Calculated properties

DFT (PBE) gives a neutral Al monovacancy in rhombohedral La2FeAlO6 [#148] (40-atom supercell) (remark: not the ground state) a total spin moment per cell of 17 Bohr magnetons.
MS2 predicts that a neutral Hg antisite on the Al site in tetragonal HgAl2Se4 [#141] (28-atom supercell) (remark: doubtful: the moment doesn't fit the electron count, so bands are partly filled on this k-mesh) has a total spin moment per cell of 0.564 Bohr magnetons and a highest spin moment of any atom of 0.078 Bohr magnetons.